At the HSE level, Sn2Ga3FeSc3 (10-10) [P-62m] (6.0 Å film) shows a theoretical energy band gap of 0.0 eV.